Calculated properties

LiCdIn2P3 in I-4m2
functional: DFT (r2SCAN)
crystallographic density Dx: 4.60 g/cc
cohesive energy (E_coh): 2.93 eV atom⁻¹

YCoSn in Pnma
functional: DFT (PBEsol)
crystallographic density Dx: 7.57 g/cc
DOS at the Fermi level: 0.76 per eV per atom

Cs3Pd(CN)3 in P-62m
functional: DFT (r2SCAN)
crystallographic density Dx: 3.48 g/cc
energy relative to competing phases: 35 meV per atom
cohesive energy (E_coh): 4.73 eV atom⁻¹

NaAuO in I4/mmm
functional: DFT (PBE)
crystallographic density Dx: 7.37 g/cc
cohesive energy (E_coh): 3.26 eV atom⁻¹

MgGaSe2Br in P3m1
functional: r2SCAN+rVV10
crystallographic density Dx: 4.47 g/cc
energy relative to competing phases: 6 meV per atom
cohesive energy (E_coh): 3.50 eV atom⁻¹

CsLiF2 in Fd-3m
functional: DFT (r2SCAN)
crystallographic density Dx: 4.18 g/cc
energy relative to competing phases: 96 meV per atom
cohesive energy (E_coh): 3.93 eV atom⁻¹

TaCo2Al5 in I4/mmm
functional: DFT (r2SCAN)
crystallographic density Dx: 6.68 g/cc
energy relative to competing phases: 23 meV per atom
cohesive energy (E_coh): 4.85 eV atom⁻¹
DOS at the Fermi level: 0.14 per eV per atom

TaCo5 in F-43m
functional: DFT (r2SCAN)
crystallographic density Dx: 11.05 g/cc
cohesive energy (E_coh): 5.28 eV atom⁻¹
DOS at the Fermi level: 0.998 per eV per atom

RbBaGaBi2 in Cmc21
functional: DFT (r2SCAN)
crystallographic density Dx: 5.75 g/cc
energy relative to competing phases: 24 meV per atom
cohesive energy (E_coh): 2.68 eV atom⁻¹
DOS at the Fermi level: 0.06 per eV per atom

CsAgCu2Se2 in C2/m, without spin polarization
functional: DFT (PBE)
crystallographic density Dx: 4.46 g/cc
cohesive energy (E_coh): 3.06 eV atom⁻¹

RbAlF4 in I4/mcm
functional: DFT (r2SCAN)
crystallographic density Dx: 3.81 g/cc
cohesive energy (E_coh): 4.96 eV atom⁻¹

LuCo4B in P6/mmm, without spin polarization
functional: DFT (r2SCAN)
crystallographic density Dx: 10.14 g/cc
cohesive energy (E_coh): 5.01 eV atom⁻¹
DOS at the Fermi level: 1.06 per eV per atom

CeRe2B6 in Immm
functional: DFT (r2SCAN)
crystallographic density Dx: 10.50 g/cc
energy relative to competing phases: 70 meV per atom
cohesive energy (E_coh): 6.73 eV atom⁻¹
DOS at the Fermi level: 0.31 per eV per atom

Ba2OSe in P4/nmm
functional: DFT (r2SCAN)
crystallographic density Dx: 5.18 g/cc
energy relative to competing phases: 27 meV per atom
cohesive energy (E_coh): 4.91 eV atom⁻¹

CsNa9Lu10O20 in I-4
functional: hybrid DFT (HSE06)
crystallographic density Dx: 7.44 g/cc

Co2F7 in P21
functional: DFT (r2SCAN)
crystallographic density Dx: 3.92 g/cc
energy relative to competing phases: 14 meV per atom
cohesive energy (E_coh): 3.69 eV atom⁻¹

Ag4Cr5S10 in C2/m
functional: r2SCAN+rVV10
crystallographic density Dx: 5.13 g/cc
energy relative to competing phases: 67 meV per atom
cohesive energy (E_coh): 3.96 eV atom⁻¹

L21 ScAu2In
functional: DFT (PBE)
crystallographic density Dx: 11.71 g/cc
energy relative to competing phases: 8 meV per atom
cohesive energy (E_coh): 3.76 eV atom⁻¹
DOS at the Fermi level: 0.47 per eV per atom

Co3Ni in P63/mmc
functional: DFT (PBE)
crystallographic density Dx: 8.99 g/cc
energy relative to competing phases: -24 meV per atom
cohesive energy (E_coh): 4.98 eV atom⁻¹
DOS at the Fermi level: 0.61 per eV per atom

Cs2MgH4 in I4/mmm
functional: r2SCAN+rVV10
crystallographic density Dx: 3.70 g/cc
energy relative to competing phases: 0 meV per atom
cohesive energy (E_coh): 2.18 eV atom⁻¹

BaGd2P2 in I4/mmm
functional: DFT (r2SCAN)
crystallographic density Dx: 5.54 g/cc
energy relative to competing phases: 68 meV per atom
cohesive energy (E_coh): 4.73 eV atom⁻¹
DOS at the Fermi level: 0.62 per eV per atom

LiFeRuO4 in Imma
functional: DFT (r2SCAN)
crystallographic density Dx: 5.23 g/cc
cohesive energy (E_coh): 5.00 eV atom⁻¹

ThO2 in P42/mnm
functional: DFT (r2SCAN)
crystallographic density Dx: 8.45 g/cc
cohesive energy (E_coh): 7.84 eV atom⁻¹
observed: ThO2 (Fm-3m): cohesive energy 8.022 eV per atom (heats of formation); ThO2 (fluorite, Fm-3m): density 10.012 g/cm³ (298 K, X-ray diffraction)

Mg2P2O7·2H2O in C2
functional: DFT (r2SCAN)
crystallographic density Dx: 2.77 g/cc
energy relative to competing phases: 50 meV per atom
cohesive energy (E_coh): 4.78 eV atom⁻¹

NaLu2NF4 in C2/c
functional: DFT (r2SCAN)
crystallographic density Dx: 6.71 g/cc
energy relative to competing phases: 152 meV per atom
cohesive energy (E_coh): 5.58 eV atom⁻¹

A15 Mo3Ga in Pm-3n
functional: DFT (r2SCAN)
crystallographic density Dx: 9.86 g/cc
energy relative to competing phases: -132 meV per atom
cohesive energy (E_coh): 5.12 eV atom⁻¹
DOS at the Fermi level: 0.44 per eV per atom

wurtz-stannite AgCd2GaS4
functional: r2SCAN+rVV10
crystallographic density Dx: 4.76 g/cc
energy relative to competing phases: 0 meV per atom
cohesive energy (E_coh): 3.35 eV atom⁻¹
observed: density 4.726 g/cm³ (orthorhombic, X-ray density)

SrFe2PdO5 in P4/mbm
functional: DFT (r2SCAN)
crystallographic density Dx: 6.06 g/cc
energy relative to competing phases: 118 meV per atom
cohesive energy (E_coh): 4.97 eV atom⁻¹

CrGe2O6 in P42/mnm
functional: DFT (PBE)
crystallographic density Dx: 5.56 g/cc
energy relative to competing phases: 39 meV per atom
cohesive energy (E_coh): 5.03 eV atom⁻¹
DOS at the Fermi level: 0.29 per eV per atom

S in P3121
functional: r2SCAN+D4
crystallographic density Dx: 2.10 g/cc
observed: S (rhombic α, Fddd): density 2.07 g/cm³ (293 K)

PdCl3 in Immm
functional: r2SCAN+rVV10
crystallographic density Dx: 4.10 g/cc
energy relative to competing phases: 38 meV per atom
cohesive energy (E_coh): 2.72 eV atom⁻¹

TmCuAs2 in P4/nmm
functional: DFT (r2SCAN)
crystallographic density Dx: 8.78 g/cc
energy relative to competing phases: -12 meV per atom
DOS at the Fermi level: 0.19 per eV per atom